Within Boltzmann equation in r²SCAN+rVV10, stannum indium sulfide (space group R3m) is found to have a fractional contribution of intermode tunnelling to κph at T = 300 K from the phonon Boltzmann equation in r2SCAN of 5.65 %, a κL anisotropy (max/min) at 300 K from the r²SCAN phonon BTE of 1.09, a lattice contribution to the thermal conductivity along the least conducting axis at 300 K, calculated by solving the BTE with the r²SCAN functional of 3.32 W/m·K, a r2SCAN Boltzmann-equation mean phonon linewidth relative to frequency at 300 K of 2.54 % and an isotropic average of the lattice thermal conductivity tensor at 300 K (Boltzmann transport, r2SCAN meta-GGA) of 3.43 W/m·K.

Within r²SCAN, cubic calcium hexafluorozirconate is found to have a G-modulus of 24 GPa and a tensile modulus of 64 GPa.

Within HSE06, VTaO4 (space group I41md) (remark: without scattering by spins) is found to have a phonon thermal conductivity along a at 300 K from the BTE with HSE06 force constants of 12.88 W/m·K, a κL along b at 300 K (BTE, HSE06) of 12.88 W/m·K, a κL along c at 300 K (HSE06, phonon BTE) of 12.22 W/m·K, an isotropic average of κl at 300 K in the absence of isotopic disorder (HSE06 Boltzmann transport calculation) of 12.66 W/m·K and a largest eigenvalue of the κl tensor at 300 K (HSE06 + BTE) of 12.88 W/m·K.

Within r²SCAN, Ti11O18 (space group P1) is found to have a cell volume per atom of 10.5 A^3/atom.